Calculated properties

## AlP (F-43m)
r²SCAN results
Bader charge of Al on the site beside 4 P: 2.12 e
Bader charge of P on the site beside 4 Al: -2.12 e

## 4H-carborundum (P6<sub>3</sub>mc), beryllium at the silicon position complexed with beryllium at the silicon position (BeSi–BeSi), global-minimum configuration found for each charge state
DD-r2SCAN results
remark: not checked against measurements
relaxation volume ΔV<sub>rel</sub> of the 0 charge state: -0.2 Å3
rate of change of formation energy with (001) in-plane biaxial tensile strain at charge 0: 88 meV/%
rate of change of the formation energy with uniaxial-stress tensile strain along [100], q = 0, lowest value over orientations: -2 meV/%
strain derivative of the defect formation energy for uniaxial stress along [100] (tensile strain positive), charge state 0, maximum over defect orientations: 63 meV/%

## solid Zr(C17H29)(C7H7) (C17H29 has SMILES CC(C)(C)c1cc(C(C)(C)C)[c-](C(C)(C)C)c1, C7H7 has SMILES C1=CC=C[CH-]C=C1), molecular crystal in the P21/c structure, primitive cell of 4 formula units
r2SCAN-D4//rev-vdW-DF2 results
remark: the same calculation in rev-vdW-DF2 missed its lab check on differences between like compounds
sublimation energy excluding zero-point and thermal contributions: 113.7 kJ/mol
ΔH<sub>subl</sub> at 298 K (est., static energy less 2RT): 108.7 kJ/mol
D4 dispersion correction to the static sublimation energy: 81.3 kJ/mol

## cubic BN (F-43m) with Si at 6.25% of the B positions and a dopant density of 5.3 × 10²¹ /cm³, periodic dopants in charge state q = 0, undoped lattice parameters from r2SCAN, w/o SOC
HSE06 on r2SCAN geometries results
remark: this method missed its lab check; the Fermi level is uncertain
Fermi level position above the VBM: 6.582 eV

## c-boron nitride, boron-vacancy-assisted migration of boron-site iron, path: the lowest for long-range travel, charge -3
r²SCAN results
remark: not checked against measurements
migration barrier: 4.55 eV
pressure derivative of the migration barrier, dE_m/dP: 1.9 Å3
dE_m/dε for in-plane biaxial strain, (001) plane (ε > 0 in tension, min. over orientations): -194 meV/%
dE_m/dε for in-plane biaxial strain, (001) plane (ε > 0 in tension, max. over orientations): 136 meV/%
lower limit over orientations of the slope of hopping barrier versus tensile strain, uniaxial loading along [110]: -197 meV/%
maximum strain derivative of the migration barrier over orientations, uniaxial stress along [110] (tensile strain positive): 96 meV/%

## amorphous In-Ga-O with In:Ga = 1:5, O atom (bonded to 1 In and 3 Ga; 3.46 Å from the defect) at an O vacancy (charge 0; the missing O was bonded to 2 In and 2 Ga; nearest metals Ga at 1.0 Å, Ga at 2.2 Å, In at 2.2 Å, In at 2.8 Å and Ga at 3.2 Å)
r²SCAN results
remark: such values missed their lab check; a learned potential made the glass
¹⁷O quadrupolar coupling constant C_Q: 3.79 MHz
electric-field-gradient (EFG) asymmetry η: 0.08

## interstitial germanium impurity in amorphous hydrogenated silicon-rich nitride (SiN:H, 13% H), ensemble mean over amorphous models, lowest-energy site in each
PBEsol on r2SCAN geometries results
remark: not checked against measurements; the glass is a bond-switching model
E(2+/0) - E<sub>VBM</sub>: 0.03 eV

## Ta<sub>4</sub>N<sub>3</sub> (I4/mmm), Li<sub>i</sub> migration, defect rock salt, vacancies ordered
r²SCAN results
Bader atomic charge of lithium in the transition-state configuration: 0.80 e
Li magnetic moment at the saddle point: 0 μB
transition-state relaxation volume: 9.8 Å3
shortest Li–N separation in the transition-state geometry: 1.71 Å
shortest Li–Ta separation in the transition-state geometry: 2.06 Å

## IrSi (Pnma), Bi migration by the vacancy mechanism, on Si's site, paired with a vacancy of Si, axes b < a < c
PBEsol on r2SCAN geometries results
remark: the same calculation in r2SCAN missed its lab check; an upper bound
activation energy of diffusion at a fixed vacancy concentration: 0.92 eV

## aqueous cleavage of the Ge-Ge bond of Ge(OH)-Ge at a corner of a ten-atom cage cut from germanium and capped with H, as on a (111) face (a cluster model of germanium) by F⁻, direct mechanism with no adduct intermediate, 3 additional explicit waters, etchant concentration 1 mol/L
ωB97M-V/SMD//B3LYP-D4 results
remark: this method missed its lab check; ωB97M-V's barriers for Ge and SiGe are far above those from measured etch rates
gas-phase electronic contribution to ΔG‡ at 25 °C: -17.7 kJ/mol
implicit-solvent correction to the activation free energy at 25 °C: 106.5 kJ/mol
ZPE contribution to ΔG‡ at 25 °C: -6.7 kJ/mol
thermal enthalpy contribution to the Gibbs free energy of activation at 25 °C: -1.5 kJ/mol
entropy term (-TΔS) of the free energy barrier at 25 °C: 61.3 kJ/mol

## Sn atom inserted into amorphous Ru<sub>72</sub>B<sub>28</sub>, relaxation started from the biggest holes in the network, averaged over sites
r²SCAN results
remark: a learned potential made the glass
Bader charge of Sn at the transition state of the easiest hop: 0.69 e
atoms-in-molecules (AIM) volume of Sn at the saddle of the easiest diffusion jump: 15.2 Å3
magnetic moment of Sn at the easiest hop's saddle: 0 μB
Sn nearest-neighbor distance in the transition state of the easiest hop: 2.50 Å

## molybdenum (Im-3m), self-supporting film (orientation (111), thickness 1.18 nm), 13 layers of atoms, upper face decorated with ordered fluorine adatoms at an areal density of 5.8 nm⁻²
RPBE on rescaled r2SCAN geometries results
remark: not checked against measurements
fluorine adsorption energy ΔE<sub>ads</sub> per adatom (referenced to ½ F<sub>2</sub>, negative if favorable, without zero-point correction): -3.95 eV

## alpha-quartz silicon(IV) oxide (P3<sub>2</sub>21), tin at the silicon position complexed with phosphorus at the silicon position (SnSi–PSi), spin magnetic moments of 0 and 1 μB in charge states +1 and 0, respectively
r²SCAN results
remark: one vibration describes it poorly; such values missed their lab check
Huang-Rhys parameter for charge state +1, from the relaxed geometry of charge state 0: 90
effective phonon energy at charge +1, +1/0 configuration coordinate: 19 meV
Huang-Rhys parameter for charge state 0, from the relaxed geometry of charge state +1: 57
effective phonon energy at charge 0, +1/0 configuration coordinate: 24 meV
0 K emission peak width (FWHM) for capture of a VBM hole by the 0 charge state: 0.61 eV

## theta-Al2O3 (C2/m), Si on Al's site next to Si on Al's site, charge +1, spin 1/2, on the Al site with 4 O at a mean 1.77 Å and the Al site with 4 O at a mean 1.77 Å, about Cs symmetry, nucleus: O with 2 Si at 1.73 Å and 1 Al at 1.88 Å, 1.73 Å from the atom with the most spin
HSE06 results
remark: this charge is never the stable one
smallest-magnitude principal value of the ¹⁷O hyperfine tensor: -156 MHz
principal component of A(¹⁷O) with the second-largest magnitude: -157 MHz
largest-magnitude principal value of the ¹⁷O hyperfine tensor: -212 MHz
core spin-polarisation contribution to A<sub>iso</sub>(¹⁷O): 12.3 MHz

## amorphous Ga-Zn-O with Ga:Zn = 1:1, Zn atom (with a share of the trapped electrons; neighbours O at 1.95, 1.98 and 2.08 Å; nearest metal Ga at 2.37 Å; 4.7 Å from the defect) at an O vacancy holding one H (charge -1; as H on metal; the missing O was bonded to 1 Ga and 2 Zn; nearest metals Zn at 1.5 Å, Zn at 2.1 Å, Ga at 2.7 Å, Ga at 2.9 Å and Ga at 3.4 Å)
LAK ΔSCF on r2SCAN geometries results
remark: not checked against measurements; a learned potential made the glass; metals trap two of the electrons; without the cell's charged background, about 0.2 eV higher per unit of positive charge
Zn 2p XPS binding energy shift vs. the mean over Zn atoms in the defect-free film: -0.66 eV

## conversion of adsorbed Ir(acac)3 into adsorbed Ir(CH<sub>3</sub>C(O)CC(CH<sub>3</sub>)O)(acac)2 plus adsorbed H on Ir(211) covered beforehand with 2.2 B per nm², 1.82 nm² cell, acac: acetylacetonate
harmonic transition-state theory on r2SCAN+rVV10//rev-vdW-DF2 results
remark: the same calculation in rev-vdW-DF2 missed its lab check on clean surfaces' barriers; may be too fast, as any rise to the separated fragments isn't counted
200 °C forward rate constant, log10(k/s⁻¹): 3.1
300 °C forward rate constant, log10(k/s⁻¹): 4.9
400 °C forward rate constant, log10(k/s⁻¹): 6.1
log10 γ at 300 °C, γ = reaction probability per gas-surface collision: 0.0

## hydroxylated m-ZrO<sub>2</sub>(-111) surface with 4.5 nm⁻² of bridging OH, reaction O-H* + AlCl3 → O-AlCl2* + HCl (first ligand exchange), periodic cell with a 1.33 nm² cross section
RPBE//r2SCAN+rVV10 results
remark: r2SCAN+rVV10 missed its lab check on barriers; no saddle was found
transition-state energy above the adsorbed reactants: 0.93 eV

## hexagonal molybdenum(IV) telluride, silver at the molybdenum position (AgMo)
r2SCAN+rVV10 results
nearest-neighbor Ag-Te distance (charge state +1): 2.76 Å
displacement of Ag from the lattice site in charge state +1: 0.01 Å
nearest-neighbor Ag-Te distance (charge state 0): 2.68 Å
displacement of Ag from the lattice site in charge state 0: 0.55 Å
nearest-neighbor Ag-Te distance (charge state -1): 2.67 Å
displacement of Ag from the lattice site in charge state -1: 0.55 Å

## Si• with Ge, O and Si back bonds near the interface of HfO<sub>2</sub>/SiO<sub>2</sub> on Si<sub>0.5</sub>Ge<sub>0.5</sub>(001) coherently strained to Si, 0.7 Å into the Si0.5Ge0.5 from interface 1, the upper (001) face of Si0.5Ge0.5 against SiO2, total charge +1, reaction: Si-H → bare Si + H in a nearby bond
HSE06 results
remark: one path at one site in one model; this method missed its lab check
activation energy for the reverse reaction, E<sub>a</sub>,r: 0.81 eV

## platinum monosilicide (Pnma), MnP prototype, b < a < c setting, [100] tensile loading, other stresses relaxed to zero
PBEsol results
remark: the same calculation in r2SCAN missed its lab check; in r2SCAN the structure is unstable, or nearly so, even before it's strained; earlier instabilities weren't tested
ideal tensile strength (ITS, first local maximum in true stress): 12.5 GPa

## amorphous GeS<sub>2</sub> network, reaction S-S + H2O → S-OH + H-S of one molecule with one S-S bond, at one 2.06 Å bond picked as typical, with the attacked S bonded to 1 S and 1 Ge, and the leaving S to 1 S and 1 Ge at an angle of 102° to the bond, at the transition state
r2SCAN+rVV10 results
remark: a learned potential made the glass; the highest of 2 saddles
magnitude of the imaginary frequency with all other glass atoms fixed: 255 1/cm
distance between the attacked and leaving S atoms: 2.35 Å
r(S_attacked–O_molecule): 1.73 Å
O–H distance (O from the molecule, H the transferred atom): 2.62 Å
separation between the departing sulfur and the hydrogen being transferred: 1.36 Å

## H-covered Ru(0001) (θ = 1 ML, fcc sites), C atom (bonded to 3 H and C; one of 2 alike) of intact adsorbed SiH3(NEt2), surface coverage 0.99 nm⁻²
r2SCAN on r2SCAN+rVV10 geometries results
remark: the hole is probably overscreened in this small cell
final-state Bader charge of C, including the core-hole charge: -1.10 e
Bader electron gain ΔN of the adsorbate in response to core ionization (overestimates the transferred charge): 0.38

## Al,W-codoped polar orthorhombic ZrO<sub>2</sub> (Pca2₁) with 6.25% Al and 3.12% W on the cation sites, σ = 0, Zr<sub>29</sub>Al<sub>2</sub>WO<sub>64</sub> SQS (one configuration), homogeneous P reversal through P4_2/nmc
r2SCAN+rVV10 results
remark: not checked against measurements; the tetragonal structure is distorted
switching barrier E<sub>b</sub>: 25.2 meV per formula unit
end-point energy difference of the switching path (final minus initial) at fixed dopant arrangement: 11.4 meV per formula unit
spontaneous polarization P<sub>s</sub> (half the switched charge along c): 43.9 μC cm⁻²

## amorphous 5:1:6 indium-gallium-zinc oxide, O atom (bonded to 1 In and 3 Zn at 1.88 to 2.18 Å), quenched structure 5, no defects
HSE06 on r2SCAN geometries results
remark: such values missed their lab check; a learned potential made the glass
¹⁷O quadrupolar coupling constant C_Q: 1.53 MHz